Simulation summary

1. RuAl(001)/PbTiO₃(001)/RuAl(001) capacitor (P4mm film, Ru-terminated electrodes) under short-circuit boundary conditions, monodomain ferroelectric of 17 cation planes with PbO terminations, CsCl-type RuAl epitaxially strained to it, atomically sharp interfaces, planes counted from the interface with negative bound polarization charge: r²SCAN+rVV10 (remark: not checked against measurements; the electrode is strained by up to 8.0%) out-of-plane polar shift between the cation and anion sublattices at cation layer 13 0.50 Å, out-of-plane polar shift between the cation and anion sublattices at cation layer 14 0.36 Å, out-of-plane polar shift between the cation and anion sublattices at cation layer 15 0.50 Å, out-of-plane polar shift between the cation and anion sublattices at cation layer 16 0.37 Å, out-of-plane polar shift between the cation and anion sublattices at cation layer 17 0.47 Å
2. RP Ba₂HfO₄, epitaxial (001) film at 0% misfit strain, I4/mmm symmetry, axes referred to the undistorted Ruddlesden-Popper cell, a ≤ b: DFT-PBEsol (remark: the same calculation in r2SCAN+rVV10 missed its lab check; r2SCAN+rVV10 missed a lab check of how strain shifts anatase's soft mode) soft-mode frequency along the a axis 94 cm⁻¹, soft phonon frequency for polarization along b 94 cm⁻¹, frequency of the soft mode polarized along c 138 cm⁻¹, soft-mode share of the a-axis lattice permittivity 0.61, relative contribution of the soft mode to the lattice dielectric constant along b 0.61, fraction of the c-axis ionic permittivity due to the soft mode 0.36